{"formula": "orthorhombic Ba2ZnS3", "sg": "Pnma, #62", "xc": "r2SCAN", "compression modulus [GPa]": 47}
{"formula": "orthorhombic NaCN2H", "sg": "Pbcm, #57", "xc": "r2SCAN", "compression modulus [GPa]": 31}
{"formula": "CaIn2Bi", "sg": "P4/mmm", "xc": "r2SCAN+rVV10", "compression modulus [GPa]": 42}
{"formula": "monoclinic Ti2Mo2C3", "sg": "C2/m, #12", "xc": "r2SCAN", "compression modulus [GPa]": 238}
{"formula": "tetragonal Zr4CuAl", "sg": "P4/mmm, #123", "xc": "r2SCAN", "compression modulus [GPa]": 105}
{"formula": "ScMg2Cu", "sg": "I4/mmm", "xc": "r2SCAN", "compression modulus [GPa]": 57}
{"formula": "tetragonal ThZn12", "sg": "I4/mmm, #139", "xc": "r2SCAN", "compression modulus [GPa]": 99}
{"formula": "rhombohedral Li8TaNb7O24", "sg": "R3, #146", "xc": "r2SCAN", "compression modulus [GPa]": 119}
{"formula": "tetragonal LaPr3Co8As8", "sg": "P4/mmm, #123", "xc": "r2SCAN", "compression modulus [GPa]": 109}
{"formula": "CaLaCrTiO6", "sg": "Pc", "xc": "r2SCAN+U", "compression modulus [GPa]": 191}
{"formula": "Zr2SnC MAX phase", "xc": "r2SCAN", "compression modulus [GPa]": 137}
{"formula": "LaSeS", "sg": "P21/c", "xc": "r2SCAN", "compression modulus [GPa]": 70}